| crystal | space group | case | theory | remark | result |
|---|---|---|---|---|---|
| zinc-blende ZnSe | F-43m | H on Se's site, charge +1, H relaxed off the site | GGA-PBEsol | - | distance from H to Zn (the 2 nearest Zn among the neighbors of H and of its starting site) 1.77 Å; stretching force constant between H and Zn (the 2 nearest Zn among the neighbors of H and of its starting site) 2.0 eV/Å²; distance from H to Zn (the 3rd to 4th nearest Zn among the neighbors of H and of its starting site) 3.56 Å; stretching force constant between H and Zn (the 3rd to 4th nearest Zn among the neighbors of H and of its starting site) -0.1 eV/Å² |
| a-InGaZnO (In:Ga:Zn = 2:3:1) | - | O atom (bonded to 2 In and 2 Ga; 2.44 Å from the defect) at an O vacancy holding one H (charge +1; as H on metal; the missing O was bonded to 2 In and 2 Ga; nearest metals Ga at 1.9 Å, Ga at 2.4 Å, In at 2.4 Å, In at 2.8 Å and In at 3.4 Å) | r²SCAN | such values missed their lab check; a learned potential made the glass | quadrupole coupling C_Q of ¹⁷O 3.29 MHz; field-gradient asymmetry η 0.70 |